LaNiZn in P-62m, r2SCAN structure by r2SCAN+SOC + Boltzmann transport with a constant mean free path (remark: not checked against measurements) => three-axis-averaged transverse orbital Δρ/ρ(0) at Bℓ = 100 T nm (ℓ the mean free path) 2.8 %, three-axis-averaged transverse orbital Δρ/ρ(0) at Bℓ = 1000 T nm (ℓ the mean free path) 55 %, orbital Δρ/ρ (B ∥ I, three-axis average, Bℓ = 100 T nm) 1.5 %, orbital Δρ/ρ (B ∥ I, three-axis average, Bℓ = 1000 T nm) 25 %
C3Lu2Mo2 in C2/m, structure optimized with r2SCAN, axes chosen so that a > c > b by r2SCAN+SOC + Boltzmann transport with a constant mean free path (remark: not checked against measurements) => three-axis-averaged transverse orbital Δρ/ρ(0) at Bℓ = 100 T nm (ℓ the mean free path) 1.9 %, three-axis-averaged transverse orbital Δρ/ρ(0) at Bℓ = 1000 T nm (ℓ the mean free path) 66 %, orbital Δρ/ρ (B ∥ I, three-axis average, Bℓ = 100 T nm) 0.83 %, orbital Δρ/ρ (B ∥ I, three-axis average, Bℓ = 1000 T nm) 26 %
LaRh2Si2 in I4/mmm, r2SCAN structure by r2SCAN+SOC + Boltzmann transport with a constant mean free path (remark: not checked against measurements) => three-axis-averaged transverse orbital Δρ/ρ(0) at Bℓ = 100 T nm (ℓ the mean free path) 0.78 %, three-axis-averaged transverse orbital Δρ/ρ(0) at Bℓ = 1000 T nm (ℓ the mean free path) 26 %, orbital Δρ/ρ (B ∥ I, three-axis average, Bℓ = 100 T nm) 0.29 %, orbital Δρ/ρ (B ∥ I, three-axis average, Bℓ = 1000 T nm) 11 %
CRu3Zr in Pm-3m, crystal structure from r2SCAN by LAK + Boltzmann transport with a constant mean free path (remark: not checked against measurements) => three-axis-averaged transverse orbital Δρ/ρ(0) at Bℓ = 100 T nm (ℓ the mean free path) 0.37 %, three-axis-averaged transverse orbital Δρ/ρ(0) at Bℓ = 1000 T nm (ℓ the mean free path) 24 %, orbital Δρ/ρ (B ∥ I, three-axis average, Bℓ = 100 T nm) 0.025 %, orbital Δρ/ρ (B ∥ I, three-axis average, Bℓ = 1000 T nm) 0.81 %
BaCu in P63/mmc, crystal structure from r2SCAN by LAK + Boltzmann transport with a constant mean free path (remark: not checked against measurements; without dispersion, so weakly bound layers or chains may lie too far apart) => three-axis-averaged transverse orbital Δρ/ρ(0) at Bℓ = 100 T nm (ℓ the mean free path) 5.1 %, three-axis-averaged transverse orbital Δρ/ρ(0) at Bℓ = 1000 T nm (ℓ the mean free path) 94 %, orbital Δρ/ρ (B ∥ I, three-axis average, Bℓ = 100 T nm) 2.2 %, orbital Δρ/ρ (B ∥ I, three-axis average, Bℓ = 1000 T nm) 30 %
Ba5Sn3 in I4/mcm, crystal structure from r2SCAN by LAK + Boltzmann transport with a constant mean free path (remark: not checked against measurements; its Fermi surface is small, so slight doping could change this greatly) => three-axis-averaged transverse orbital Δρ/ρ(0) at Bℓ = 100 T nm (ℓ the mean free path) 2.7 %, three-axis-averaged transverse orbital Δρ/ρ(0) at Bℓ = 1000 T nm (ℓ the mean free path) 120 %, orbital Δρ/ρ (B ∥ I, three-axis average, Bℓ = 100 T nm) 0.25 %, orbital Δρ/ρ (B ∥ I, three-axis average, Bℓ = 1000 T nm) 3.0 %
1T-titanium diselenide, crystal structure from r2SCAN by PBEsol + Boltzmann transport with a constant mean free path (remark: not checked against measurements; without dispersion, so weakly bound layers or chains may lie too far apart; it has a gap, or nearly one, in some functional, so may be no metal; the lattice has imaginary phonons at 295 K in one or more functionals) => three-axis-averaged transverse orbital Δρ/ρ(0) at Bℓ = 100 T nm (ℓ the mean free path) 1.3 %, three-axis-averaged transverse orbital Δρ/ρ(0) at Bℓ = 1000 T nm (ℓ the mean free path) 63 %, orbital Δρ/ρ (B ∥ I, three-axis average, Bℓ = 100 T nm) 0.45 %, orbital Δρ/ρ (B ∥ I, three-axis average, Bℓ = 1000 T nm) 12 %
AlC3Y3 in Pmma, structure optimized with r2SCAN, axes chosen so that c > a > b by HSE06 + Boltzmann transport with a constant mean free path (remark: not checked against measurements; without dispersion, so weakly bound layers or chains may lie too far apart) => three-axis-averaged transverse orbital Δρ/ρ(0) at Bℓ = 100 T nm (ℓ the mean free path) 0.73 %, three-axis-averaged transverse orbital Δρ/ρ(0) at Bℓ = 1000 T nm (ℓ the mean free path) 33 %, orbital Δρ/ρ (B ∥ I, three-axis average, Bℓ = 100 T nm) 0.25 %, orbital Δρ/ρ (B ∥ I, three-axis average, Bℓ = 1000 T nm) 5.9 %